Simulation summary

Task: estimate the vdW-DF3-opt1 result for In₃GaAl₂P₄As₂ (Cm, No. 8).
Answer: m_e* 0.07 m0